First-principles data

When Ga6Pt4Ca in P-6m2, hexagonal is calculated with r2SCAN meta-GGA (remark: metallic, and in good metals electrons carry most of the heat), the Pugh's ratio B/G is 4.29, the longitudinal sound velocity vL is 4.03 km s⁻¹, the transverse elastic wave velocity vt is 1.70 km s⁻¹, the average elastic wave velocity vm is 1.92 km s⁻¹, the Debye temperature θD is 222 K and the minimal lattice thermal conductivity (k_min) is 0.63 W/m-K.
When Ni8MgLaB2 in P6/mmm, hexagonal is calculated with r2SCAN meta-GGA (remark: metallic, and in good metals electrons carry most of the heat), the Pugh's ratio B/G is 2.21, the longitudinal sound velocity vL is 5.89 km s⁻¹, the transverse elastic wave velocity vt is 3.13 km s⁻¹, the average elastic wave velocity vm is 3.50 km s⁻¹, the Debye temperature θD is 454 K and the minimal lattice thermal conductivity (k_min) is 1.3 W/m-K.